Computed values

At the hybrid DFT (HSE06) level, a vacancy of Si next to interstitial H in alpha-quartz SiO2 in P3221 (charge -2, spin 1/2, about C1 symmetry, nucleus: Si with 5 O at 1.63 to 1.87 Å, 1.64 Å from the atom with the most spin) shows a net spin on the atom (in its Voronoi cell) of -0.012 electrons, a net s spin on the atom (in its PAW sphere) of -0.006 electrons and a net p spin on the atom (in its PAW sphere) of -0.010 electrons.
At the r2SCAN+rVV10 level, polar orthorhombic (Pca21) Hf0.5Zr0.5O2 ((101) film at +1% biaxial strain, one quasi-random Hf16Zr16O64 cell) shows an effective coordination number of Hf of 6.8, a mean bond length of Hf of 2.139 Å, an effective coordination number of Zr of 6.7, a mean bond length of Zr of 2.151 Å, an effective coordination number of O of 3.4 and a mean bond length of O of 2.144 Å.
At the r2SCAN+rVV10 with PBEsol's Born charges and ε∞ level, perovskite SrTiO3 with 4 Ca for Sr in 8 formula units (one quasi-random cell, (110) film clamped to the lattice of SrRuO3, space group P1, pseudocubic axes a ≤ b, single domain at 0 K and fixed strain) (remark: this method missed its lab check; the perovskite cell's tilts and polarity may come from its cation order; functionals give different space groups; for one orientation of the dopants; the cell is polar, so this may be a frozen ferroelectric's response; omits the quantum motion that keeps real SrTiO3 non-polar) shows a permittivity between fields of ±1 MV/cm (normal to the film) of 124, a polarization induced by 1 MV/cm (normal to the film, in the stiffer sense) of 8.95 μC/cm² and an energy density stored at 1 MV/cm (normal to the film, in the stiffer sense) of 4.22 J/cm³.
According to r2SCAN+rVV10, hydroxylated monoclinic HfO2(-111), with 2.3 terminal OH and 2.3 bridging OH per nm², after replacing 4.6 OH per nm² by F (1.31 nm² cell) has a mean Bader charge before the modification (surface Hf bonded to 1 F of the added atoms) of 2.72 e, a mean Bader charge after the modification (surface Hf bonded to 1 F of the added atoms) of 2.75 e, a mean length of the intact back bonds to O before the modification (surface Hf bonded to 1 F of the added atoms) of 2.149 Å and a mean length of the intact back bonds to O after the modification (surface Hf bonded to 1 F of the added atoms) of 2.147 Å.
According to HSE06-D3(BJ)//r2SCAN+rVV10, the reaction Ni(OiPr)* + Cl* + iPrOH(g) → Ni(OiPr)2* + HCl(g) at a top Ni atom (originally bonded to 5 Cl) on NiCl2(10-14) facet (1.44 nm² cell) (remark: not checked against measurements) has a reaction energy of the ligand's uptake of 0.80 eV.
According to RPBE ΔSCF on r2SCAN+rVV10 geometries, a surface Ti atom (bonded to H and 8 Si, and to Si of the adsorbate; 0.1 Å below the adsorbate-free surface's top heavy atom; one of 2 alike) beside reacted Si2H6 (split into 2 × SiH3 (on Si and Ti)) on bare (001) surface of C54-TiSi2 (coverage 0.64 per nm²) (remark: its lab check passed, but had no case like this; the thin slab distorts; the surface is metastable, as it has a lower form; other products may be lower) has a core-level Ti 2p3/2 binding-energy shift (relative to the substrate's own line) of 0.27 eV.
At the transition-state theory on rev-vdW-DF2//r2SCAN+rVV10 level, the reaction O-H* + MoO2Cl2 → O-MoO2Cl* + HCl at a full inhibitor layer of (dimethylamino)trimethylsilane (bound by SiMe3(NMe2) + H* → SiC3H9* + C2H7N; 2.7 per nm²), less one molecule per cell, on amorphous WO3 surface bearing 4.1 OH groups per square nanometer, a model of the native oxide on W metal (1.46 nm² cell, gas at 10 Pa) (remark: not checked against measurements; one patch of a glass that a learned potential made; with estimated vibrations) shows a log10 of the net rate per site in s⁻¹, ignoring competing reactions (250 °C) of -8.4, a log10 of the net rate per site in s⁻¹, ignoring competing reactions (400 °C) of -6.7 and a log10 of the net rate per site in s⁻¹, ignoring competing reactions (550 °C) of -5.6.
At the r2SCAN+rVV10 level, GeCl4 adsorbed on bare Ru(0001) (coverage 0.99 per nm², reacted: split into GeCl (on Ru) and 3 × Cl (on Ru), 3 Ge-Cl bonds opened) (remark: this method missed its lab check) shows a reactive adsorption energy from the gas (negative if exothermic) of -6.19 eV.